Calculated properties

DFT (r2SCAN) run on BaCoPuS3 in Cmcm finished: net spin moment = 0.5 μ_B/atom
DFT (r2SCAN) run on orthorhombic Ti-Nb-Co compound Ti4NbCo3 in Pmmm, No. 47 finished: net spin moment = 0.2 μ_B/atom
DFT (r2SCAN) run on V2RhIr3 in Cmmm finished: net spin moment = 0.1 μ_B/atom
DFT (r2SCAN) run on YTi2Si2 in I4/mmm finished: net spin moment = 0.0 μ_B/atom
DFT (r2SCAN) run on tetragonal Sr2CuO5C in I-42m, No. 121 finished: net spin moment = 0.0 μ_B/atom
r2SCAN+U run on triclinic Cr2AmP4O14 in P-1, No. 2 finished: net spin moment = 0.0 μ_B/atom
r2SCAN+U run on monoclinic RaMnS2O8 in C2/m, No. 12 finished: net spin moment = 0.0 μ_B/atom
DFT (r2SCAN) run on tetragonal europium platinum hydride (Eu2PtH4) in I4/mmm, No. 139 finished: net spin moment = 2.0 μ_B/atom
DFT (r2SCAN) run on triclinic Sr-La-Co compound SrLa4Co2 in P-1, No. 2 finished: net spin moment = 0.0 μ_B/atom
r2SCAN+U+rVV10 run on orthorhombic VRb2IBr5 in Imm2, No. 44 finished: net spin moment = 0.1 μ_B/atom
DFT (r2SCAN) run on monoclinic NaEu3S4O16 in Pm, No. 6 finished: net spin moment = 0.0 μ_B/atom
DFT (r2SCAN) run on Mn5B6 in Cmmm finished: net spin moment = 1.0 μ_B/atom